Formula; Space group; Theory; E_f [eV/atom]
AuCu5Sn6; P-3m1; optB88-vdW; 0.04